First-principles data

With SCAN, we obtain for B4NP2As in P3m1 a calculated band gap of 0.28 eV.
With M05-2X, we obtain for Hg4PbTe5 in I-4m2, #119 (remark: doubtful) a calculated band gap of 2.43 eV.
Calculations on Mn2Ge in P63/mmc, #194 (FM ordering) with optB88-vdW yield a calculated band gap of 0.00 eV.
Calculations on Zn3Mg2S2Te3 in R3m, #160 (-2% [1-100] uniaxial strain) with DFT-PBEsol yield a calculated band gap of 0.52 eV.
Calculations on Ag2InSbSe4 in Fmmm with DFT-PBEsol yield a calculated band gap of 0.00 eV.
With DFT-HSE06, we obtain for PdY in Cmcm, #63 (cell parameters taken from YCu) a calculated band gap of 0.00 eV.
With DFT-r2SCAN, we obtain for GeSnC in P2/c, #13 a calculated band gap of 0.00 eV.
Calculations on cubic diamond (C) with r2SCANh yield a calculated band gap of 5.06 eV. Measurements on C (Fd-3m) find a band gap of 5.47 eV (diamond II).